4H-SiC (P63mc) with Mg on 6.25% of the Si sites (3.0×10²¹ cm⁻³), periodic array of neutral dopants, site beside 4 C (quasi-cubic), at the undoped r2SCAN lattice, site symmetry 3m, no spin-orbit coupling by LAK on r²SCAN geometries (remark: not checked against measurements; another form is close in energy, and other methods may prefer it; one dopant per cell can't show mixed charge states) → number of free carriers per dopant in the host's bands 0.00
R3m InGaZnO4 with 25% of the Zn atoms replaced by Sn (3.1×10²¹ cm⁻³), crystalline, Ga and Zn in distinct layers, ordered neutral dopants, lattice constants fixed at pristine r2SCAN values, dopant site symmetry m, SOC neglected by LAK on r²SCAN geometries (remark: not checked against measurements; the host is distorted throughout the cell; another form is close in energy, and other methods may prefer it; one dopant per cell can't show mixed charge states) → number of free carriers per dopant in the host's bands 0.00
B-doped InGaZnO4 (R3m, 6.25% of Ga sites, 7.7×10²⁰ cm⁻³), crystalline, Ga and Zn in distinct layers, ordered neutral dopants, lattice constants fixed at pristine r2SCAN values, dopant site symmetry m, SOC neglected by LAK on r²SCAN geometries (remark: not checked against measurements) → number of free carriers per dopant in the host's bands 0.00
In2O3 (Ia-3) with Bi on 1.56% of the In sites (4.8×10²⁰ cm⁻³), periodic array of neutral dopants, site beside 6 O, at the undoped r2SCAN lattice, site symmetry -3, no spin-orbit coupling by TASK on r²SCAN geometries (remark: not checked against measurements; another form is close in energy, and other methods may prefer it; one dopant per cell can't show mixed charge states) → number of free carriers per dopant in the host's bands 0.00
MoTe2 (2H polytype, P63/mmc) containing 5.4×10²⁰ Os atoms per cm³ on 4.17% of its Mo lattice sites, bulk layered, fixed cell of the undoped crystal (r2SCAN+rVV10), periodic neutral dopants, C2v site, SOC excluded by HSE06 on r²SCAN+rVV10 geometries (remark: not checked against measurements; one dopant per cell can't show mixed charge states) → number of free carriers per dopant in the host's bands 0.00
WS2 (2H polytype, P63/mmc) containing 7.7×10²⁰ Os atoms per cm³ on 4.17% of its W lattice sites, bulk layered, fixed cell of the undoped crystal (r2SCAN+rVV10), periodic neutral dopants, C2v site, SOC excluded by HSE06 on r²SCAN+rVV10 geometries (remark: not checked against measurements; one dopant per cell can't show mixed charge states) → number of free carriers per dopant in the host's bands 0.00
Fd-3m diamond doped to a level of 5.5×10²¹/cm³ by replacing 3.12% of its C with Ge, periodic dopants in charge state q = 0, undoped lattice parameters from r2SCAN, w/o SOC by LAK on r²SCAN geometries (remark: not checked against measurements) → number of free carriers per dopant in the host's bands 0.00
AlAs (space group F-43m) doped with 3.4×10²⁰ cm⁻³ C occupying 1.56% of the Al sublattice, periodic dopants in charge state q = 0, undoped lattice parameters from r2SCAN, w/o SOC by LAK on r²SCAN geometries (remark: not checked against measurements; one dopant per cell can't show mixed charge states) → number of free carriers per dopant in the host's bands 0.00
MoS2 (2H polytype, P63/mmc) containing 5.8×10²⁰ Br atoms per cm³ on 1.56% of its S lattice sites, bulk layered, fixed cell of the undoped crystal (r2SCAN+rVV10), periodic neutral dopants, mirror-only m site, SOC excluded by LAK on r²SCAN+rVV10 geometries (remark: not checked against measurements; another form is close in energy, and other methods may prefer it; one dopant per cell can't show mixed charge states) → number of free carriers per dopant in the host's bands 0.00
Zn2SnO4 (P4122) with 6.25% of the Zn sites occupied by Ta (1.5×10²¹ cm⁻³), periodically repeated neutral dopants, site with 6 O neighbors and point symmetry 1, r2SCAN lattice constants of the pristine host, no SOC by HSE06 on r²SCAN geometries (remark: not checked against measurements; one dopant per cell can't show mixed charge states) → number of free carriers per dopant in the host's bands 0.00
AlSb (space group F-43m) doped with 5.4×10²⁰ cm⁻³ C occupying 3.12% of the Al sublattice, periodic doping, neutral charge state, lattice vectors held at pristine r2SCAN+rVV10 values, SOC off by HSE06 on r²SCAN geometries (remark: not checked against measurements; one dopant per cell can't show mixed charge states) → number of free carriers per dopant in the host's bands 0.00
WSe2 (2H polytype, P63/mmc) containing 6.7×10²⁰ Ru atoms per cm³ on 4.17% of its W lattice sites, bulk layered, fixed cell of the undoped crystal (r2SCAN+rVV10), periodic neutral dopants, C2v site, SOC excluded by TASK on r²SCAN+rVV10 geometries (remark: not checked against measurements; another form is close in energy, and other methods may prefer it; one dopant per cell can't show mixed charge states) → number of free carriers per dopant in the host's bands 0.00